First-principles data

LAK predicts that Ag on the Mg site in magnesium chromite [I41/amd] (1 of 4 replaced) (remark: doubtful) has a net spin magnetic moment per cell of 0.000 μ_B and a maximum spin magnetic moment on a single atom of 2.802 μ_B.

HSE predicts that lead zirconate titanate 50/50 [I4mm] (remark: doubtful: it includes the strain energy of another functional's geometry) has an excess enthalpy over a mechanical mixture of P4mm PbTiO3 and P4mm PbZrO3 of 11.43 meV per atom.

GGA-PBEsol predicts that the (010) surface of HfSnO4 [P21/m] (7.0 Å film) (remark: doubtful: it includes the strain energy of another functional's geometry) has a surface formation energy of 1.17 J/m².

HSE06@PBE predicts that monoclinic hafnium dioxide(001) [P21/c] (7.9-Å-thick slab) has an ionization potential of 8.44 eV.

GGA-PBEsol predicts that the (0001) surface of alpha-quartz SiO2 [P3221] (9.1 Å film) has a surface formation energy of 2.38 J/m². In the lab, SiO2 (quartz, P3121) shows a mean surface energy of 0.78 J/m² (powder).

vdW-DF2 predicts that Cr [Im-3m] has a DOS within ~0.2 eV of EF of 0.700 states/eV per atom and a Fermi-surface average of vF of 5.564 10⁵ m/s.

r²SCAN predicts that Fe on the In site (next to 1 As and 3 P) in ordered InAs0.5P0.5 [P3m1] (1 of 18 replaced) has a substitution energy E_sub of 1.47 eV.

GGA-PBEsol predicts that FeNi3B2(110) [Fmm2] (7.2-Å-thick slab) (remark: not the ground state) has a calculated band-gap energy of 0.00 eV.